Calculated properties

DFT (r2SCAN) gives SiSe2 [P3121] a ρ_calc of 4.005 g/cm³, an average nearest-neighbor distance of 2.297 Å, a lattice constant a of 6.069 Å, a lattice parameter c of 7.254 Å and a smallest separation between any silicon atom and another atom of 2.297 Å. In experiments on SiSe2 (Ibam), the density is 3.65 g/cm³.

DFT-PBEsol predicts that As1 In2 Sb1 [P-4m2, no. 115] (remark: doubtful) has a ρ_calc of 5.639 g/cm³.